Within r2SCAN shifted to the HSE06 gap, Cr2BiTlO8 (P-3) is found to have a refractive index at 589 nm (across c) of 2.36 and a refractive index at 589 nm (along c) of 2.34. Within r2SCAN+rVV10 shifted to the HSE06 gap, GdCa3Sb3 (Cc) is found to have a refractive index at 589 nm (nearly perpendicular to the ab plane) of 3.91, a refractive index at 589 nm (at 9° from a) of 4.07 and a refractive index at 589 nm (along b) of 4.25.